DD-r²SCAN run on ordered Hf0.5Zr0.5O2 (Pc, #7), W_Hf–V_O center, chemically ordered alloy, most stable configuration at every charge state (remark: not checked against measurements) finished: ε(+4/+3) − E_v = 3.24 eV, pressure coefficient of ε(+4/+3) − E_V = -15 meV/GPa, rate of change with pressure of E_C − E_T for the (+4/+3) level = 28 meV/GPa
HSE06 run on Al_ads on the S surface of free-standing monolayer 2H-MoSSe (Janus) (remark: depends on the cell's size; not checked against measurements) finished: neutral-state formation energy with face-centred cubic aluminum as the reference phase = 1.86 eV
spin-polarized r²SCAN+rVV10 on geometries relaxed without spin run on short-circuited Pt(111)/wurtzite Al0.67Sc0.33N(0001)/Pt(111) capacitor, 8 cation planes, ordered alloy with zigzag minority-cation chains, fcc Pt in-plane strained to the film, abrupt interfaces and one domain, metal atoms of the top electrode's first plane replaced by Ti, polarization pointing out of the film at the top interface (remark: the same calculation in HSE06 missed its lab check; an electrode reconstructed) finished: electron Schottky barrier height with polarization pointing away from the interface = 1.71 eV, electron barrier height for polarization directed toward the interface = 0.86 eV, φ_Bp at the interface where P points from the electrode into the film = 1.37 eV, hole injection barrier at the electrode to which the polarization points = 2.22 eV
PBEsol on HSE06 geometries run on InGaZnO4 (P2/m, #10), Li_Zn–Zn_Ga center, Ga and Zn ordered in rows, charge -1, spin 1/2, about C1 symmetry, nucleus: Li with 4 O at 1.95 to 1.99 Å, part of the defect, 1.95 Å from the atom with the most spin finished: ⁷Li isotropic hyperfine coupling constant = -2.65 MHz, ⁷Li dipolar hyperfine coupling T (A∥ = a_iso + 2T) = 2.10 MHz, C_Q(⁷Li) = -0.03 MHz, net spin within the atom's Voronoi cell = -0.004 electrons
HSE06-D3(BJ)//r²SCAN+rVV10 with a ωB97M-V cluster correction run on (0001)-oriented β-Si3N4 covered by NH2 and NH species at respective areal densities of 6.0 and 6.0 per nm², etch step (*N)2(*NH)Si(CH3) + HF(g) + H2O(g) → (*N)2SiF(CH3)···*NH2 + H2O(g) (HF adding across the Si-N back bond (to *NH), with H2O as the proton's relay), 1.50 nm² supercell (remark: not checked against measurements) finished: overall reaction energy (isolated reactants to isolated products) = 0.66 eV, final-state energy relative to the separated reactants (products still adsorbed) = -0.02 eV
r²SCAN+rVV10 run on α-phase In2Se3 monolayer, in a form with sixfold metals and the middle anion off-centre, on its own relaxed lattice (remark: not checked against measurements) finished: energy relative to the polar form = -14.39 meV per 5-atom cell
HSE06-D3(BJ)//r²SCAN+rVV10 with a ωB97M-V cluster correction run on α-cristobalite SiO2 cut along the (101) plane and hydroxylated to 4.9 Q³ Si–OH groups per nm², etch step (*NH)SiF(CH3)2 + HF(g) + NH3(g) → *NH2 + NH3(g) + SiF2(CH3)2(g) (HF breaking the last Si-N back bond, with NH3 as the proton's relay), 1.63 nm² supercell (remark: not checked against measurements) finished: overall reaction energy (isolated reactants to isolated products) = -0.49 eV, final-state energy relative to the separated reactants (products still adsorbed) = -1.23 eV, energy change on desorption of both gaseous product molecules = 0.73 eV
G0W0@ωB97X-D3(BJ)//ωB97X-D3(BJ) run on gaseous Mo(PF3), name: (trifluorophosphine)molybdenum (remark: not checked against measurements; a ground state's spin is unsure) finished: vertical ionization energy from occupied level 13 (counted from the HOMO, degenerate levels as one) = 18.3 eV, vertical ionization energy from occupied level 14 (counted from the HOMO, degenerate levels as one) = 21.5 eV, vertical ionization energy from occupied level 15 (counted from the HOMO, degenerate levels as one) = 37.2 eV, vertical ionization energy from occupied level 16 (counted from the HOMO, degenerate levels as one) = 38.6 eV
rev-vdW-DF2 run on reaction Al(C2H5)(hfac)* → Al(hfac)* + C2H5* on Al/Cu-terminated θ-CuAl2(101), hfac: hexafluoroacetylacetonate (remark: this method puts whole depositions too far uphill) finished: surface reaction energy ΔE, each adsorbate in its own cell = 0.54 eV
r2SCAN run on baddeleyite (ZrO2), Si_Zr–Y_Zr center, defect charge of -1 (remark: such values missed their lab check) finished: O 1s XPS binding energy shift from the pristine host (initial-state approximation, one atom 0.5 Å away from the defect center) = -0.01 eV, O 1s XPS binding energy shift from the pristine host (initial-state approximation, one atom 2.6 Å away from the defect center) = -0.41 eV, O 1s binding energy shift from the defect-free crystal in the initial-state approximation, for one atom 2.7 Å from the defect centre (lower value of 2 site types at this distance) = -0.05 eV, initial-state O 1s core-level binding energy shift relative to the pristine crystal for an atom 2.7 Å from the defect center (higher value of 2 inequivalent site types at that distance) = 0.37 eV, initial-state O 1s core-level binding energy shift relative to pristine bulk for an atom 2.9 Å from the defect center (3rd highest value among 3 inequivalent site types at that distance) = -0.78 eV, O 1s BE shift vs. defect-free bulk in the initial-state approximation (single atom 2.9 Å from the defect centre, 2nd highest in value of 3 environments at this distance) = -0.47 eV
r²SCAN+rVV10 run on polar orthorhombic (Pca21) Hf0.5Zr0.5O2 with S on 1.56% of the anion sites, stress-free, one quasi-random Hf16Zr16O63S cell finished: calculated density = 8.229 g/cm^3, effective infrared-active mode frequency = 305 1/cm
rev-vdW-DF2 run on solid Ga(iPr-guan)3, molecular crystal, space group P-1, 2 formula units per primitive cell, hypothetical packing copied from the In analogue (remark: this method missed its lab check on differences between like compounds) finished: ΔZPE of sublimation = -3.7 kJ/mol
transition-state theory on rev-vdW-DF2 with r²SCAN+rVV10's prefactor run on single Na_ad on bare, dimerized Si(100) (buckled, p(2×2)) (remark: the same calculation in r2SCAN+rVV10 missed its lab check on barriers; the search for paths was incomplete; probably depends on the cell's size; the prefactor is assumed, and may be tenfold off; only a scale, as the barrier is under 3 kT) finished: single-path hopping rate in the most favorable direction at 400 °C = 6.2e+10 s⁻¹
r²SCAN+rVV10 run on clean GaAs(110) surface with an adsorbed Fe_4 cluster, most stable of the structures adsorbed flat (remark: an atom lies within the surface; its magnetic state differs between methods; the flat form isn't level) finished: smallest Fe-Fe separation within the cluster = 2.36 Å, shortest adsorbate–As(surface) distance = 2.33 Å, net atomic charge summed over the cluster, Bader method = 1.39 e, Hirshfeld net spin population N↑ − N↓ of the cluster = 10.7 μ_B, cluster–support adhesion energy, E_adh (gas-phase cluster fixed in the adsorbed geometry as reference, positive for binding) = 8.36 eV
PBEsol ΔSCF on r²SCAN+rVV10 geometries run on bare W(110), S atom (bonded to H and C, and to 2 W of the surface) of intact adsorbed BuSH, coverage 0.88 per nm² (remark: not checked against measurements; at best metastable, as a reacted form is lower) finished: core-level S 2p3/2 binding-energy shift (relative to S bonded to H and C in gaseous BuSH, after adding the adsorbate-free surface's work function) = -0.10 eV
LAK on r²SCAN geometries run on amorphous Ga-Zn-O with Ga:Zn = 2:1, O atom (bonded to 2 Ga and 1 Zn; 2.60 Å from the defect) at an O vacancy holding one H (charge -1; as H on metal; the missing O was bonded to 3 Ga; nearest metals Ga at 1.2 Å, Ga at 1.8 Å, Ga at 2.8 Å, Ga at 2.9 Å and Zn at 3.5 Å) (remark: such values missed their lab check; a learned potential made the glass; metals trap two of the electrons) finished: ¹⁷O NMR quadrupolar coupling parameter C_Q = 5.57 MHz